First-principles data

HSE06 predicts that Ti on Hf's site next to Zr on Hf's site in monoclinic HfO2 [P21/c] (charge +1, spin 1/2, about C1 symmetry, nucleus: O with 1 Zr at 2.03 Å and 2 Hf at 2.07 to 2.15 Å, 2.75 Å from the atom with the most spin) has a ¹⁷O principal hyperfine coupling constant (smallest in magnitude) of 0.18 MHz, a ¹⁷O principal hyperfine coupling constant (middle by magnitude) of 0.37 MHz, a ¹⁷O principal hyperfine coupling constant (largest in magnitude) of -18.8 MHz and a core spin-polarisation contribution to A_iso(¹⁷O) of 5.25 MHz.

LDA gives a bilayer of α-In2Se3-type In2S3 (fourfold side down) on α-In2Se3-type In2S3 (fourfold side up) in AcBbA BcCaB stacking (under a vertical pressure of 1 GPa, sites lettered from the bottom, anions in capitals) (remark: not checked against measurements; a layer's own planes slip at some shifts, so it may keep its form only by symmetry) an interlayer spacing d (between the facing atomic planes) of 2.677 Å, a potential step (top vacuum minus bottom vacuum) of 10.4 mV, an interlayer shear frequency ω_S in the rigid-layer model of 19.5 cm-1, an interlayer breathing mode frequency in the rigid-layer approximation of 33.1 cm-1 and an average electrostatic potential at the top-layer atoms relative to the bottom-layer atoms of 9.4 mV.

RPBE at r2SCAN's lattice gives a fluorine–vacancy defect pair (F_{Te}–Vac_{Cd}) in zinc-blende CdTe [F-43m, no. 216] (charge state -1, Cs symmetry) a mean bond length d_F–Cd from the defect F to its 2 nearest Cd atoms (64-atom host supercell, 1×1×1 k-mesh) of 2.268 Å.

RPBE on r2SCAN geometries gives one impact of a neutral 15 eV Ar atom on Si(100)-(2×1):H with one H per dimer Si atom (straight down the normal, aimed 1.92 Å off the Si atom sitting 1.2 Å below the top and 0.14 Å off the Si atom sitting 2.5 Å below the top, slab at 0 K, at the point of strongest force on the projectile) (remark: not checked against measurements; one trajectory, not a mean) a potential energy relative to the slab at rest and the projectile at infinity of 9.65 eV.

HISS gives a regular Si-O bond near the interface of nitrided SiO2 on Si(001) (0.9 Å into the amorphous SiO2 from interface 1, total charge 0, reaction: among the atoms of Si-O + H2O, a step that breaks O-H and forms Si-O and O-H) (remark: one path at one site in one model; the reactants have a lower arrangement; not checked against measurements) a reaction energy of 1.67 eV.

rev-vdW-DF2 predicts that the reaction Al(acac)(CH3)2* → Al(acac)(CH3)* + CH3* on Rh(100) (acac: acetylacetonate) has an Al-C separation at the saddle point for the dissociating bond of 2.78 Å, a magnitude of the imaginary vibrational wavenumber at the saddle point, slab kept rigid of 80 cm-1, a net Bader charge of the adsorbate at the transition state of 0.27 e and a zero-point energy correction to the forward activation energy of -0.02 eV.

r2SCAN gives calcium on the nickel site (Ca_{Ni}) in NiAl [Pm-3m, no. 221] (rich limits from the elemental reference phases or the onset of spontaneous vacancy formation, neglecting secondary compound phases) (remark: not checked against measurements; may not be converged with the cell's size) a heat of solution of bulk calcium at the Ni-rich limit of 4.23 eV and a heat of solution of bulk calcium at the Al-rich limit of 3.18 eV.

ωB97M-V//ωB97X-D3(BJ) predicts that the gas-phase dissociation CrCpF⁻ → CrF + Cp⁻ (remark: not checked against measurements) has a dissociation energy D_0 of 2.24 eV.